Within DFT (r2SCAN), Ru2PtTi (P4/mmm) (constrained to the TiPtNi2 lattice) is found to have a density of states within about 0.2 eV of the Fermi energy of 0.866 states/eV per atom, a mean magnitude of the group velocity on the Fermi surface of 4.769 10⁵ m/s, an unscreened plasma energy averaged over polarisation directions of 7.136 eV, an intraband plasma energy for polarisation parallel to the basal plane of 7.334 eV, a free-carrier plasma energy in the c direction of 6.723 eV and a mean ρ_0 × λ over crystal directions of 5.507 10⁻¹⁶ Ω m².
PdPtFe2 (P4/mmm) (+1.6% equibiaxial strain in (001)) was studied in vdW-DF, where its density of states within about 0.2 eV of the Fermi energy equals 0.747 states/eV per atom, its mean magnitude of the group velocity on the Fermi surface equals 3.977 10⁵ m/s, its electron spin polarization in an energy window around E_F equals -61.71 % and its largest single-site spin moment (m_max) equals 2.967 μ_B.
MoWTa2C4 (P3m1) (constrained to the Ta2WMoN4 lattice) was studied in DFT (LDA), where its density of states within about 0.2 eV of the Fermi energy equals 0.603 states/eV per atom.
Within r2SCAN+D3(BJ), LaAuZn2Al (Imm2) is found to have a density of states within about 0.2 eV of the Fermi energy of 0.534 states/eV per atom.
AgIrSc2 (Fm-3m) (constrained to the Sc2IrCu lattice) was studied in DFT (LDA), where its density of states within about 0.2 eV of the Fermi energy equals 0.599 states/eV per atom and its mean magnitude of the group velocity on the Fermi surface equals 4.823 10⁵ m/s.
Ga3Pd2La (P6/mmm) (constrained to the LaCu2Ga3 lattice) was studied in hybrid DFT (HSE06), where its density of states within about 0.2 eV of the Fermi energy equals 0.355 states/eV per atom.
Rh2SrB2N (I4/mmm) (under 2.5 GPa pressure) was studied in DFT (PBEsol), where its density of states within about 0.2 eV of the Fermi energy equals 0.258 states/eV per atom.
ZrTiHf2N4 (P2/m) (constrained to the Hf2TiNbN4 lattice) was studied in DFT (r2SCAN), where its density of states within about 0.2 eV of the Fermi energy equals 0.342 states/eV per atom.
GeSi5C2 (Amm2) (at 1.5 GPa) was studied in vdW-DF3-opt2, where its density of states within about 0.2 eV of the Fermi energy equals 0.110 states/eV per atom.
Within revTPSS, PtSnGe (F-43m) (constrained to the SnCoGe lattice) is found to have a density of states within about 0.2 eV of the Fermi energy of 0.400 states/eV per atom and a mean magnitude of the group velocity on the Fermi surface of 6.549 10⁵ m/s.
Zn2AuSrGe (I4mm) was studied in WC, where its density of states within about 0.2 eV of the Fermi energy equals 0.312 states/eV per atom.
Zn3AuCd2 (R-3m) was studied in hybrid DFT (HSE06), where its density of states within about 0.2 eV of the Fermi energy equals 0.201 states/eV per atom.
Within HSE12s, Ge5C (P3m1) is found to have a density of states within about 0.2 eV of the Fermi energy of 0.070 states/eV per atom.
AgRuNb2 (P4/mmm) (constrained to the Nb2RuNi lattice) was studied in DFT (r2SCAN), where its density of states within about 0.2 eV of the Fermi energy equals 0.723 states/eV per atom and its mean magnitude of the group velocity on the Fermi surface equals 5.406 10⁵ m/s.
AlCr (Cmcm) was studied in DFT (PBEsol), where its density of states within about 0.2 eV of the Fermi energy equals 0.851 states/eV per atom, its mean magnitude of the group velocity on the Fermi surface equals 2.312 10⁵ m/s, its electron spin polarization in an energy window around E_F equals 7.55 % and its largest single-site spin moment (m_max) equals 0.584 μ_B.
Zr2SSeTe2 (P3m1) (-2% equibiaxial strain in (0001)) was studied in DFT (LDA), where its density of states within about 0.2 eV of the Fermi energy equals 0.298 states/eV per atom, its strain-induced change in total energy equals 7.229 meV atom⁻¹ and its average in-plane normal stress (+ tensile, − compressive) equals -2.208 GPa.
Within AM05, CsCl-type InPd is found to have a density of states within about 0.2 eV of the Fermi energy of 0.337 states/eV per atom and a mean magnitude of the group velocity on the Fermi surface of 10.24 10⁵ m/s.
NiPtMo2 (I4/mmm) was studied in optPBE-vdW, where its density of states within about 0.2 eV of the Fermi energy equals 1.074 states/eV per atom and its mean magnitude of the group velocity on the Fermi surface equals 3.500 10⁵ m/s.
Within WC, Au2Ge2BiSb (Pm) is found to have a density of states within about 0.2 eV of the Fermi energy of 0.455 states/eV per atom.
AgCo2Zr2 (Immm) (-0.75% equibiaxial strain in (001)) was studied in DFT (PBEsol), where its density of states within about 0.2 eV of the Fermi energy equals 0.907 states/eV per atom, its largest single-site spin moment (m_max) equals 0.000 μ_B, its strain-induced change in total energy equals 1.135 meV atom⁻¹, its average in-plane normal stress (+ tensile, − compressive) equals -1.714 GPa and its electron spin polarization in an energy window around E_F equals -2.43 %.
Ba2Pt (R-3m) was studied in hybrid DFT (HSE06), where its density of states within about 0.2 eV of the Fermi energy equals 0.432 states/eV per atom and its mean magnitude of the group velocity on the Fermi surface equals 4.789 10⁵ m/s.
Ru3Nb5 (P4/mmm) was studied in TASK, where its density of states within about 0.2 eV of the Fermi energy equals 1.068 states/eV per atom.
Mo2WTaAs4 (Amm2) (constrained to the TaWMo2P4 lattice) was studied in hybrid DFT (HSE06), where its density of states within about 0.2 eV of the Fermi energy equals 0.260 states/eV per atom.
Ga3PtSc2 (P3m1) was studied in hybrid DFT (HSE06), where its density of states within about 0.2 eV of the Fermi energy equals 0.417 states/eV per atom, its G_Hill equals 47.38 GPa, its modulus of elasticity (Hill average) equals 122.4 GPa, its elastic tensor component C11 equals 184.0 GPa, its elastic tensor component C12 equals 98.85 GPa and its elastic tensor component C13 equals 69.90 GPa.